crystal  space group  theory  result
C7H5MgNO5  P21/c  r²SCAN+rVV10  mh* (14° from a*) 2.6 m_0; effective mass of holes at 14° to the c-axis 6.2 m_0; effective hole mass parallel to b 25 m_0
Ba₃SrTc₂N₆  P3̄m1  r2SCAN  mh* (ab plane) 7.0 m_0; hole effective mass along the c axis 1.1 m_0
TlNCl  Immm  r²SCAN+rVV10  effective mass of holes in the a direction 0.73 m_0; effective hole mass parallel to b 0.81 m_0
C₁₂H₁₅NO  P2₁  r²SCAN+rVV10  hole effective mass at 5 degrees from the crystallographic a direction 2.9 m_0; effective hole mass parallel to b 14 m_0; effective mass of holes at 5° to the ab-plane normal 20 m_0